C₅N₄ (#161) (at 1.5 GPa) was studied in r²SCAN+D3(BJ), where its mean atomic volume equals 12.7 Å³/atom. Hg₄MgS₄Se (#160) was studied in MACE-MPA-0 (machine-learned potential), where its mean atomic volume equals 27.1 Å³/atom. Ti₃C₂N (#71) was studied in PBEsol (remark: doubtful: it relaxed to a cell whose proportions differ from the given one's by over 8%), where its mean atomic volume equals 9.7 Å³/atom. Ba2ZnO2Br2 (C2/m) was studied in PBEsol, where its mean atomic volume equals 24.1 Å³/atom. Mg₄SiGe (#166) was studied in r2SCAN, where its mean atomic volume equals 21.3 Å³/atom. Within PET-OMAD-S (machine-learned potential), GeSi3O8 (P2/m) is found to have a mean atomic volume of 8.2 Å³/atom. Within r2SCAN, ScLaNi₄ (#216) is found to have a mean atomic volume of 14.9 Å³/atom. Within PBEsol, Sn₇C (#25) (+0.75% uniaxial strain along [001]) is found to have a mean atomic volume of 29.2 Å³/atom.